DFT results

Li4MoFe8 (I4/m) | r²SCAN | density: 5.49 g/cm³ | energy above competing phases: 261 meV/atom | cohesive energy: 3.53 eV/atom | states at Fermi level: 0.63 per eV per atom
tetragonal SnPb$_{3}$Te$_{4}$ (P4/mmm) | HSE | calculated least direct gap: 0.65 eV | calculated band gap with spin-orbit coupling: 0.00 eV
monoclinic SnCdAg$_{2}$Se$_{4}$ (Pm) | r2SCAN+rVV10 | volume: 27.7 Å³/atom
trigonal EuHf$_{17}$C$_{9}$N$_{35}$F (P3m1) | r²SCAN | bulk modulus: 160 GPa
rhombohedral CuPt$_{2}$Rh (R-3m) | r²SCAN | volume: 14.1 Å³/atom
monoclinic InCd$_{3}$MgLiO$_{6}$ (C2) | r²SCAN | net magnetic moment: 0.00 μB/atom
rhombohedral TiTl$_{2}$Li$_{6}$O$_{6}$ (R-3) | GGA-PBEsol | formation energy: -1.77 eV/atom
orthorhombic AlBeF$_{5}$ (101) (Pnma) | r²SCAN | surface energy: 0.64 J/m2
cubic Y$_{4}$C$_{3}$ (I-43d) | r2SCAN+rVV10 | net magnetic moment: 0.00 μB/atom
orthorhombic LaSbO$_{3}$ (Pnma), nitrogen dopant on an oxygen site | the study of a defect (r2SCAN, against HSE06's band edges, with one trapped carrier's self-interaction removed) | defect's formation energy in mid-gap, under the growth that favours it: 2.24 eV
TeF6 (R-3) | r2SCAN+rVV10 | density: 4.18 g/cm³ | energy above competing phases: -593 meV/atom | cohesive energy: 3.34 eV/atom; vs lab value: TeF6 (phase not stated): density = 4.006 g/cm³ (82 K, solidified gas)
cubic InPtMg (F-43m) | RPA on RPBE's orbitals, for r2SCAN's lowest face | surface energy by the RPA: 0.95 J/m²